m-ZrO2, osmium-on-zirconium substitution (Os_Zr), charge -3, spin 1/2, about C1 symmetry, nucleus: Zr with 7 O at 2.10 to 2.25 Å, 2.9 Å from the atom with the most spin; hybrid DFT (HSE06) (remark: not checked against measurements; this charge is never the stable one); quadrupolar coupling constant of ⁹¹Zr -27.3 MHz; ηQ 0.35